| Compound | System | Method | Remark | Result |
|---|---|---|---|---|
| gaseous AlBr3(thf)⁺ | doublet, cation of: tribromo(tetrahydrofuran)aluminium | ωB97X-D3(BJ) | - | highest Hirshfeld spin population on one Br atom 0.49; Hirshfeld spin population on the tetrahydrofuran ligand 0.00 |
| gaseous InBr3(NCMe)⁺ | doublet, cation of: (acetonitrile)tribromoindium | ωB97X-D3(BJ) | - | highest Hirshfeld spin population on one Br atom 0.50; Hirshfeld spin population on the acetonitrile ligand 0.00 |
| gaseous GaBr3(NCMe)⁺ | doublet, cation of: (acetonitrile)tribromogallium | ωB97X-D3(BJ) | - | highest Hirshfeld spin population on one Br atom 0.50; Hirshfeld spin population on the acetonitrile ligand 0.00 |
| gaseous CBr3I⁺ | doublet, rearranged, cation of: tribromoiodomethane | ωB97X-D3(BJ) | the ion is at best metastable | highest Hirshfeld spin population on one Br atom 0.34; Hirshfeld spin population on the I atom 0.64 |
| gaseous GaBr3(OMe2)⁺ | doublet, cation of: tribromo(dimethyl ether)gallium | ωB97X-D3(BJ) | - | highest Hirshfeld spin population on one Br atom 0.50; Hirshfeld spin population on the dimethyl ether ligand 0.00 |